monoclinic ordered In0.2Ga0.4Al0.4As0.2P0.8 [No. 8] by PBE => crystal density 3.761 g cm⁻³, ⟨d_NN⟩ 2.406 Å, lattice parameter a 13.21 Å, cell length b 3.984 Å, c-axis length 9.762 Å, lattice parameter β (conventional cell) 119.3 degrees
IrNiCuAl3 [P4mm], (110) surface, 6.3 Å film by PBE => γ_surf 1.47 J m-2